## ordered Hf0.75Zr0.25Se3 [Cm]
PET-MAD-S 1.6 (machine-learned potential) results
remark: doubtful: it includes the strain energy of another functional's geometry
energy of mixing ΔE_mix (reference states: HfSe3 and ZrSe3, both in space group P21/m): -1.053 meV per atom